First-principles data

We ran PBE+U on La₂CrVO₆ (P4/mmm, tetragonal) and found that its theoretical bandgap energy is 0.00 eV.